DFT results

potassium hexafluorotantalate (KTaF6) [P4_2/mcm, #132] was studied in SevenNet-0 (machine-learned potential), where its volume equals 17.8 Å³/atom.

Within mTASK, Ni2GeO4 [Fd-3m] (+1% biaxial strain in the (001) plane) is found to have a calculated electronic band gap of 2.73 eV.